## first intermediate for In-O bond breaking with aqueous HF2⁻ as the etching species (In2O3 represented by the InCl2(H2O)-OIn(OH)2(H2O) cluster), 3 further explicit waters, etchant at 1 mol/L, a path on which the metal first binds the new group; at this point: with the bond whole and a new group other than water on the metal
B3LYP-D4/C-PCM results
In-O distance (bond to the leaving group): 2.198 Å
In-F distance (new bond): 2.127 Å
angle between the new bond and the bond to the leaving group: 89 degrees

## the fourth transition state in the aqueous cleavage of the In-O bond of InCl2(H2O)-OIn(OH)2(H2O) (a cluster model of In2O3) by HF2⁻, 3 further explicit waters, etchant at 1 mol/L, a path on which the metal first binds the new group; at this point: In-O breaks and H transfer
B3LYP-D4/C-PCM results
In-O distance (bond to the leaving group): 2.500 Å
magnitude of the imaginary frequency: 587 cm-1

## third transition state in the aqueous cleavage of the In-O bond of In(OH)2(H2O)-OZn(OH)(H2O)2 (a cluster model of an oxide of In, Ga, Zn or Sn, such as IGZO or ITO) by oxalic acid, 3 further explicit waters, etchant at 1 mol/L, a path on which the metal first binds the new group; at this point: In-O breaks and H transfer
B3LYP-D4/C-PCM results
In-O distance (bond to the leaving group): 2.503 Å
magnitude of the imaginary frequency: 915 cm-1

## third transition state in the aqueous cleavage of the In-O bond of In(OH)2(H2O)-OIn(OH)2(H2O) (a cluster model of In2O3) by acetic acid, 3 further explicit waters, etchant at 1 mol/L, a path on which the metal first binds the new group; at this point: In-O breaks
B3LYP-D4/C-PCM results
In-O distance (bond to the leaving group): 2.911 Å
magnitude of the imaginary frequency: 94 cm-1

## intermediate in the aqueous cleavage of the In-O bond of In(OH)2(H2O)-OZn(OH)(H2O)2 (a cluster model of an oxide of In, Ga, Zn or Sn, such as IGZO or ITO) by HF, 3 further explicit waters, etchant at 1 mol/L, a path on which the metal first binds the new group; at this point: with the bond whole and a new group other than water on the metal
B3LYP-D4/C-PCM results
In-O distance (bond to the leaving group): 2.171 Å
In-F distance (new bond): 2.068 Å
angle between the new bond and the bond to the leaving group: 170 degrees

## fourth transition state in the aqueous cleavage of the In-O bond of In(OH)2(H2O)-OSi(OH)3 (a cluster model of a silicate of In) by HF2⁻, 3 further explicit waters, etchant at 1 mol/L, a path on which the metal first binds the new group; at this point: In-O breaks
B3LYP-D4/C-PCM results
In-O distance (bond to the leaving group): 3.124 Å
magnitude of the imaginary frequency: 55 cm-1